DFT results

Crystal & Symmetry & Theory & CIELAB lightness L* & CIE a* & Yellowness (b*) & Chroma (C*ab) \\
\hline
FeNiSi2Zr & I-4m2, tetragonal & r²SCAN & 74 & 0.00 & 4 & 4 \\
BaBiSb & Cmcm & r2SCAN+rVV10 & 70 & 6 & 4 & 8 \\
Ba3In4Pt4 & Immm, orthorhombic & r²SCAN & 73 & 4 & 1 & 4 \\
Hf2Ir3Ti & Immm, orthorhombic & r²SCAN & 76 & 0.00 & -1 & 1 \\
As2GeLa6S3 & C2/m, monoclinic & r2SCAN+rVV10 & 58 & -1 & -5 & 6 \\
Ba2BiInPd6 & C2/m, monoclinic & r²SCAN & 78 & -1 & 0.00 & 1 \\
CoFe3 & P2/m, monoclinic & r²SCAN & 78 & 0.00 & 1 & 1 \\
MgZn6Ga8 & R-3 & r²SCAN & 94 & -1 & 1 & 1 \\